DFT results

Formula, System, Theory, Remark, Quadrupole coupling C_Q of ¹⁷O [MHz]
amorphous InGaZnO4 of low density (5.53 g/cm³), "O atom (bonded to 1 In, 1 Ga and 2 Zn; to 1 In, 1 Ga and 1 Zn without the defect; 3.32 Å from the defect) at interstitial H (charge -1; as a hydroxyl; nearest metals Zn at 2.4 Å, Ga at 2.4 Å, Ga at 2.5 Å, Ga at 2.6 Å and In at 2.7 Å)", HSE06 on r2SCAN geometries, "such values missed their lab check; a learned potential made the glass; metals trap two of the electrons, and in HSE06 such forms are almost never as stable as charge +1; includes a lasting rearrangement of the glass", -2.70